First-principles data

DFT (PBEsol) run on RbO3Cl (R3m) finished: computed band gap = 5.13 eV
r2SCAN meta-GGA run on tetragonal CdAg₅Sr (I-4m2, tetragonal) finished: average volume per atom = 20.9 Å^3/atom
PBEsol+D3(BJ) run on As4Se3 (R-3m) (remark: doubtful: it includes the strain energy of another functional's geometry) finished: E_form = -0.06 eV per atom
EAM (force field) run on tetragonal AlZr₄ (I4/m, tetragonal) finished: average volume per atom = 22.6 Å^3/atom
r2SCAN+D3(BJ) run on pyrite-type SiN₂, +1% [110] uniaxial strain finished: low-frequency dielectric constant = 10.6
HSE06 hybrid DFT run on tetragonal In₃NaP₂Te₂ (P-4m2, tetragonal) finished: E_form = -0.50 eV per atom
r2SCAN-L run on tetragonal InHf₈ (I4/mmm, tetragonal) finished: computed band gap = 0.00 eV
HSE06 hybrid DFT run on Ta6C3N (R3) (remark: doubtful: it includes the strain energy of another functional's geometry) finished: E_form = -0.81 eV per atom
DFT (PBEsol) run on cubic Sc₄PSe₃ (Pm-3m, cubic), -2% isotropic strain within the (111) plane finished: lowest optical phonon frequency at Γ (imaginary shown as negative) = 72.16 cm⁻¹
DFT-LDA run on cubic InAgLaSr (F-43m, cubic) finished: average volume per atom = 27.9 Å^3/atom
DD-RSH-CAM run on 3R-WS2 (R3m) finished: computed band gap = 1.73 eV; vs experiment: optical gap = 2.07 eV (3R)
WC run on C40 TaSi₂ finished: electronic density of states near the Fermi level (within about 0.2 eV) = 0.351 states/eV per atom